First-principles data

## FeLuNO (P4/mmm)
rSCAN results
net moment: 1.00 μB/atom